Q: What does rev-vdW-DF2 give for the reaction Rh(C2H4)2Cp(g) + 5/4 chd(g) → Rh(s) + 25/12 C6H6(g) + 2 C2H4(g) + 5/4 H2(g) (chd: 1,3-cyclohexadiene) (remark: this method missed its lab check, putting depositions too far uphill)?
A: The electronic reaction energy ΔE_r is -0.62 eV, the Gibbs free energy change at 200 °C for gaseous reactants and products each at 1 bar is -2.91 eV, the Gibbs free energy change at 300 °C for gaseous reactants and products each at 1 bar is -3.32 eV and the Gibbs free energy change at 400 °C for gaseous reactants and products each at 1 bar is -3.72 eV.